Simulation summary

[r²SCAN disordered spins] t-Fe3B (I-4, tetragonal), transition: Curie: mean-field Curie temperature from disordered local moments = 1858 K
[PBE disordered spins, mean field] Fe4Co3Ni (R-3m, rhombohedral), transition: Curie: mean-field Curie temperature from disordered local moments = 1624 K
[r²SCAN disordered spins] Mn3FeIr6 (P4/mmm), transition: Curie: mean-field Curie temperature from disordered local moments = 1113 K
[r²SCAN disordered spins] rhombohedral LaMnO3, transition: Curie: mean-field Curie temperature from disordered local moments = 1142 K
[PBE disordered spins, mean field] PbMn2ZrO6 (Pmc21), transition: Curie: mean-field Curie temperature from disordered local moments = 418 K
[r²SCAN disordered spins, mean field] Fe5Ti3O12 (P1, triclinic), transition: Curie: mean-field Curie temperature from disordered local moments = 545 K